First-principles data

Crystal & Symmetry & System & Theory & Remark & Result \\
\hline
KNa2Cl3 & Immm & +3% uniaxial strain along [100] & DFT-PBEsol & - & largest K–ligand distance in the first coordination shell 3.053 Å; mean lateral strain ε_lat -0.846 % \\
K4P3Br3 & Cm & - & DFT-PBE & doubtful & largest K–ligand distance in the first coordination shell 4.161 Å \\
K2GeAs2 & Ibam & +1% biaxial strain in the (001) plane & DFT-PBEsol & - & largest K–ligand distance in the first coordination shell 3.567 Å; out-of-plane strain normal to (001) -0.238 % \\
KInP2S7 & C2 & -1.5% biaxial strain in the (001) plane & DFT-PBEsol & - & largest K–ligand distance in the first coordination shell 3.480 Å; out-of-plane strain normal to (001) 1.307 % \\